First-principles data

Task: estimate the HSE06 on r²SCAN geometries result for an O atom (of a hydroxyl; neighbours Zn at 2.04 Å (which has 5 O), Ga at 2.06 Å (5 O), Zn at 2.15 Å (6 O); H at 0.972 Å; 0.97 Å from the defect) at interstitial H (charge -1; as a hydroxyl; nearest metals Zn at 2.5 Å, Zn at 2.6 Å, Ga at 2.7 Å, Zn at 2.8 Å and Ga at 3.2 Å) in amorphous InGaZnO4 generated with a cooling rate of 3 K/ps (remark: such values missed their lab check; a learned potential made the glass; metals trap two of the electrons, and in HSE06 such forms are almost never as stable as charge +1; includes a lasting rearrangement of the glass).
Answer: ¹⁷O quadrupole coupling constant (C_Q) -6.62 MHz and quadrupole asymmetry parameter η 0.62